Calculated properties

r2SCAN run on MgGeF6 (P-31c), lattice parameters set to MgTiF6 values finished: median energy of optical transitions = 15.86 eV
HSE06+BSE run on paratellurite (TeO2), +1% (001) biaxial strain finished: median energy of optical transitions = 5.718 eV
PBEsol run on chalcopyrite MgGeAs2 finished: median energy of optical transitions = 3.322 eV
N12 run on LiCa2AgCl6 (R3) finished: median energy of optical transitions = 9.063 eV
r2SCAN run on Bi2TeO6 (Cmce) finished: median energy of optical transitions = 7.382 eV
r2SCAN run on Ba2MgSeO6 (Fm-3m), +1.2% (001) biaxial strain finished: median energy of optical transitions = 9.893 eV, E(ε) − E(0) = 1.936 meV/atom, mean biaxial stress (tension positive) = 2.254 GPa
r2SCAN run on TiGeO4 (I-4m2) finished: median energy of optical transitions = 7.389 eV, relative energy vs. the C2/m ordering with 25% heteroatomic pairs = 0.779 meV/atom
SOGGA11 run on Zr2N2Te (Immm), (001) in-plane biaxial strain of +3%, no out-of-plane cell relaxation finished: median energy of optical transitions = 3.748 eV, E(ε) − E(0) = 27.41 meV/atom, mean biaxial stress (tension positive) = 7.375 GPa
HSE06+BSE run on filled β-cristobalite-type CsTaN2 (Fd-3m) finished: median energy of optical transitions = 4.456 eV
PBEsol run on PbHfO3 (R3c) finished: median energy of optical transitions = 6.282 eV
r2SCAN run on KNbO3 (Pm-3m), +1% uniaxial strain parallel to [001] finished: median energy of optical transitions = 5.448 eV, E(ε) − E(0) = 1.406 meV/atom, tension-positive uniaxial stress = 3.780 GPa
HSE06+BSE run on SeO2 (Pmc21), -2% (010) biaxial strain finished: median energy of optical transitions = 7.200 eV
PBEsol run on MgZnAl4O8 (Amm2) finished: median energy of optical transitions = 11.85 eV
TM run on Sc6TeO12 (R-3) finished: median energy of optical transitions = 8.117 eV
PBEsol run on K2HfHF5 (Amm2), under 16 GPa finished: median energy of optical transitions = 12.69 eV
AK13 run on Rb2Ag2HfSe4 (C222) finished: median energy of optical transitions = 6.491 eV